TaNbP2 [P-6m2], (11-20) surface, 8.3 Å film / r2SCAN (remark: doubtful: it includes the strain energy of another functional's geometry) / surface formation energy: 2.54 J m⁻²
WMo2N3 (tungsten molybdenum nitride) [P-6m2], (11-20) facet, 8.5 Å film / PBEsol / surface formation energy: 2.20 J m⁻²